First-principles data

We ran DFT-r2SCAN on RbAg3Se2 (space group C2/m) and found that its electron effective mass is 0.18 m_0.
When PaLi2S3 (space group C2/m, no. 12) is calculated with DFT-r2SCAN, the electron effective mass is 2.90 m_0.
When C9H14BrNO (space group Cc, no. 9) is calculated with r2SCAN+rVV10, the electron effective mass is 3.80 m_0.
We ran DFT-r2SCAN on Co2Sr2LiN3 (space group C2/c, no. 15) and found that its electron effective mass is 3.30 m_0.
When SnGe2As3 (space group C2/m, no. 12) is calculated with r2SCAN+rVV10, the electron effective mass is 0.11 m_0.
When BaAu2S2 (space group I41/amd) is calculated with r2SCAN+rVV10, the electron effective mass is 0.42 m_0.
We ran r2SCAN+rVV10 on BaLaCuTeSe2 (space group Pnma) and found that its electron effective mass is 0.74 m_0.
We ran DFT-r2SCAN on RaPbF6 (space group R-3) and found that its electron effective mass is 0.78 m_0.
When Co2TlSbCl8 (space group C2/m, no. 12) is calculated with r2SCAN+U+rVV10, the electron effective mass is 11.00 m_0.
We ran r2SCAN+rVV10 on H2Cl6Se (space group C2/c, no. 15) and found that its electron effective mass is 6.50 m_0.
We ran r2SCAN+U on AcNiTcO6 (space group P312) and found that its electron effective mass is 0.83 m_0.
When CdCsIBr2 (space group P21/m, no. 11) is calculated with r2SCAN+rVV10, the electron effective mass is 0.47 m_0.
When Pd2Te3 (space group Pmmn) is calculated with r2SCAN+rVV10, the electron effective mass is 0.46 m_0.
We ran r2SCAN+rVV10 on ZnNaKCl4 (space group P21/m, no. 11) and found that its electron effective mass is 0.45 m_0.
When Rb6BrCl5 (space group C2/m) is calculated with r2SCAN+rVV10, the electron effective mass is 0.43 m_0.
When ordered BaSe1.5S0.5 (space group P1, no. 1) is calculated with r2SCAN+rVV10, the electron effective mass is 0.26 m_0.
We ran DFT-r2SCAN on orthorhombic KSCN and found that its electron effective mass is 0.97 m_0.
When RuSe2 (space group P21/m, no. 11) is calculated with r2SCAN+rVV10, the electron effective mass is 1.20 m_0.
When Co3(P2O7)2 (space group P21/c) is calculated with r2SCAN+U, the electron effective mass is 7.90 m_0.
We ran DFT-r2SCAN on Ag2ZnC2O6 (space group C2/m, no. 12) and found that its electron effective mass is 0.54 m_0.
We ran r2SCAN+rVV10 on K2PmErTe4 (space group P2/m) and found that its electron effective mass is 0.51 m_0.
We ran DFT-r2SCAN on IrCsO4 (space group C2/c, no. 15) and found that its electron effective mass is 12.00 m_0.
We ran r2SCAN+rVV10 on PdSe2O5 (space group C2/c, no. 15) and found that its electron effective mass is 2.30 m_0.
When CdAg2P2S6 (space group C2/c, no. 15) is calculated with r2SCAN+rVV10, the electron effective mass is 0.30 m_0.
When GaMg2PN4 (space group Pmn21, no. 31) is calculated with DFT-r2SCAN, the electron effective mass is 0.33 m_0.
When MgSnB2O6 (space group R-3, no. 148) is calculated with DFT-r2SCAN, the electron effective mass is 0.72 m_0.
When AlAsO4 (space group C2221, no. 20) is calculated with DFT-r2SCAN, the electron effective mass is 0.54 m_0.
When C12H16O3S (space group P21) is calculated with r2SCAN+rVV10, the electron effective mass is 5.30 m_0.
Experiment gives AgBr (Fm-3m) an electron mass of 0.289 m_e. When rock-salt AgBr is calculated with DFT-r2SCAN, the electron effective mass is 0.22 m_0.
When Ba2GeBr6 (space group P21/c) is calculated with r2SCAN+rVV10, the electron effective mass is 1.20 m_0.
We ran DFT-r2SCAN on Nb12Li11O36 (space group P1, no. 1) and found that its electron effective mass is 4.40 m_0.
When Nb2Bi5O12 (space group C2/m, no. 12) is calculated with DFT-r2SCAN, the electron effective mass is 6.60 m_0.